DFT results

Calculations on O_i in a supercell of m-HfO2(010) between TiN(001) electrode slabs with an added 3.7 O per nm² (interface #2, 2.0 Å from the electrode's outermost atomic layer, 9.4×10¹³/cm²) with LAK (remark: one site in one model; not checked against measurements) yield an E_f(EF,electrode) relative to molecular O2 of -2.28 eV.